Computed values

Q: What does ωB97X-D3(BJ) give for gaseous ZrF4(C2H4)⁻ (doublet, anion of: (ethylene)tetrafluorozirconium)?
A: The largest F-Zr-F angle is 169 degrees.

Q: What does ωB97X-D3(BJ) give for gaseous ZrCpF3⁺ (doublet, cation of: (cyclopentadienyl)trifluorozirconium)?
A: The largest F-Zr-F angle is 114 degrees.